PBEsol predicts that Mn2SbPb (P-6m2, #187) (+1% isotropic strain within the (0001) plane) has a total magnetic moment per atom of 1.65 μB/atom.